| Crystal | Space group | Case | Functional | Remark | Result |
|---|---|---|---|---|---|
| Fe3CoPt4 | P4/mmm | - | N12 | - | theoretical band gap 0.0 eV |
| Sn4SiC3 | P-6m2 | - | rev-vdW-DF2 | - | theoretical band gap 0.0 eV |
| CaIn | Pm-3m | - | SevenNet-0 (machine-learned potential) | - | shear modulus (Hill average) 10.45 GPa; Young's modulus (Hill average) 28.55 GPa; elastic constant C11 42.77 GPa; elastic constant C12 31.64 GPa; elastic constant C44 15.92 GPa; Poisson's ratio (Hill average) 0.365 |
| Cd5Mg3S7Te | Cm | - | M11 | - | onset of strong absorption (10 per μm) 7.653 eV; reflectance at 589 nm 8.751 %; refractive index at 589 nm 1.840; extinction coefficient at 589 nm 0.000; refractive index at 193 nm 2.122; extinction coefficient at 193 nm 0.000 |
| Sr4Zr3O10 | I4/mmm | +2% uniaxial strain along [110] | DD-r2SCANH | - | theoretical smallest direct gap 5.934 eV |
| MnFe7 | I4/mmm | - | MEAM (force field) | without LO-TO splitting | top optical phonon 281 cm⁻¹ |
| In6AsSb5 | Pmm2 | - | LDA | - | volume 33 Å³ per atom |
| Zn2CoSn | P63/mmc | - | r2SCAN | - | energy of formation 0.1 eV per atom |
| Os2Co3Ge | P-3m1 | - | MACE-MPA-0 (machine-learned potential) | without LO-TO splitting | top optical phonon 209 cm⁻¹ |
| ZrIrSi | Pnma | - | WC | - | density of states within about 0.4 eV of the Fermi level 0.538 states/eV per atom |
| CaAg2S2 | P-3m1 | at 20 GPa | r2SCAN | - | volume 17 Å³ per atom |
| Li2ScRuO6 | Fm-3m | - | MS0 | - | volume 12 Å³ per atom |
| HgMoF6 | R-3 | - | LDA | - | theoretical smallest direct gap 0.667 eV |
| NbZnGa | P63/mmc | - | r2SCAN | - | density 8.145 g/cm³; mean distance to the nearest neighbour 2.574 Å; lattice constant a 4.208 Å; lattice constant c 6.063 Å; mean distance from the Nb site to its 14 nearest neighbours 2.888 Å |
| MnNi7 | P-6m2 | - | PBEsol | - | reflectance at 589 nm 64.87 %; refractive index at 589 nm 2.691; extinction coefficient at 589 nm 4.125; refractive index at 193 nm 1.235; extinction coefficient at 193 nm 1.936 |
| Au2ZnSiS4 | I-4 | - | r2SCAN | - | volume 21 Å³ per atom |